Simulation summary

formula, system, theory, remark, result
proton attached to O at the 180° domain boundary on (110) in tetragonal PbTiO3, "a, b lattice-matched to SrTiO3, defect charge +1 e, position (0.5, 0.5, 0) in fractions of the non-polar parent unit cell, 1 defect/91 Å² of domain wall", PBEsol on r2SCAN+rVV10 geometries, "not checked against measurements; uncorrected for its images' field, which can attract the wall", "activation energy for the domain wall to step through the defect (easier direction) 0.045 eV; barrier to the wall stepping through the defect in the less favorable direction 0.047 eV; overall migration barrier of the domain wall past the defect in the easier direction 0.488 eV; overall energy barrier for the domain wall to pass the defect, harder direction 0.488 eV"
Y-for-Ga substitution at the (11-20) 180° domain wall of wurtzite-structure GaN, "armchair 180° wall, charge state 0, A = 114 Å² per defect, wall moved as a whole and held flat", LDA on r2SCAN+rVV10 geometries, not checked against measurements, "activation energy for the domain wall to step through the defect (easier direction) 1.992 eV; barrier to the wall stepping through the defect in the less favorable direction 1.992 eV; overall migration barrier of the domain wall past the defect in the easier direction 2.442 eV; overall energy barrier for the domain wall to pass the defect, harder direction 2.443 eV; total barrier to moving the same area of domain wall with no defect present 2.277 eV"
Zr-for-Hf substitution at the (010)-plane 180° ferroelectric domain wall in o-phase (Pca2_1) Hf0.5Zr0.5O2, "same tetragonal pattern in both domains, no polar-layer offset, cation species alternating by plane along [001], defect charge 0, site (0, 0, 0) of the nonpolar parent cell, wall area per defect 53 Å², wall moving by the shift-inside path (O stays within its cation tetrahedron)", LDA on r2SCAN+rVV10 geometries, "not checked against measurements; may be far too low, as this method favours a form midway through the step", activation energy for the domain wall to step through the defect (easier direction) 0.052 eV; barrier to the wall stepping through the defect in the less favorable direction 0.084 eV; total barrier to moving the same area of domain wall with no defect present 0.080 eV
Na-for-Zn substitution at the (21-30) 180° domain wall of wurtzite-structure ZnO, "an IDB* broken by a kink at every 2.5 cells, which steps forward by shifting these kinks along, carrying one defect of charge -1 on every 89 Å² of wall", LDA on r2SCAN+rVV10 geometries, "not checked against measurements; uncorrected for its images' field, which can attract the wall", "activation energy for the domain wall to step through the defect (easier direction) 0.423 eV; barrier to the wall stepping through the defect in the less favorable direction 0.426 eV; overall migration barrier of the domain wall past the defect in the easier direction 0.646 eV; overall energy barrier for the domain wall to pass the defect, harder direction 0.692 eV"
Zn-for-Ga substitution at the (21-30) 180° domain wall of wurtzite-structure GaN, "an IDB* broken by a kink at every 2.5 cells, which steps forward by shifting these kinks along, carrying one defect of charge -1 on every 87 Å² of wall", LDA on r2SCAN+rVV10 geometries, "not checked against measurements; uncorrected for its images' field, which can attract the wall", "activation energy for the domain wall to step through the defect (easier direction) 1.082 eV; barrier to the wall stepping through the defect in the less favorable direction 1.084 eV; overall migration barrier of the domain wall past the defect in the easier direction 1.244 eV; overall energy barrier for the domain wall to pass the defect, harder direction 1.286 eV"
Sc dopant on the Ti sublattice at the (100)-plane 180° domain wall in tetragonal BaTiO3, "epitaxially strained to SrTiO3 (a and b fixed), charge state q = -1, defect at fractional coordinates (0.5, 0.5, 0.5) of the non-polar parent cell, one defect per 65 Å² of wall, planar wall motion", HSE06 on r2SCAN+rVV10 geometries, "not checked against measurements; uncorrected for its images' field, which can attract the wall; may not be converged with the cell's length", "activation energy for the domain wall to step through the defect (easier direction) 0.206 eV; barrier to the wall stepping through the defect in the less favorable direction 0.206 eV; overall migration barrier of the domain wall past the defect in the easier direction 0.467 eV; overall energy barrier for the domain wall to pass the defect, harder direction 0.468 eV"
V_O at the 180° domain wall parallel to (010) in the polar orthorhombic Pca2₁ phase of HfO2, "with the tetragonal pattern kept and the polar layers in register, at -1% biaxial strain across the polar axis, charge 0, defect at (0.25, 0.25, 0.25) of the non-polar parent's cell, 4-fold O site, one defect per 53 Å² of wall, wall moving with oxygen staying in its cation tetrahedron", HSE06 on r2SCAN+rVV10 geometries, not checked against measurements, "activation energy for the domain wall to step through the defect (easier direction) 0.152 eV; barrier to the wall stepping through the defect in the less favorable direction 0.254 eV; overall migration barrier of the domain wall past the defect in the easier direction 0.269 eV; overall energy barrier for the domain wall to pass the defect, harder direction 0.270 eV; total barrier to moving the same area of domain wall with no defect present 0.193 eV"
Gd-for-Ga substitution at the (21-30) 180° domain wall of wurtzite-structure GaN, "an IDB* broken by a kink at every 2.5 cells, which steps forward by shifting these kinks along, carrying one defect of charge 0 on every 87 Å² of wall", r2SCAN+rVV10, not checked against measurements, "activation energy for the domain wall to step through the defect (easier direction) 0.837 eV; barrier to the wall stepping through the defect in the less favorable direction 0.854 eV; overall migration barrier of the domain wall past the defect in the easier direction 1.279 eV; overall energy barrier for the domain wall to pass the defect, harder direction 1.376 eV; total barrier to moving the same area of domain wall with no defect present 1.138 eV"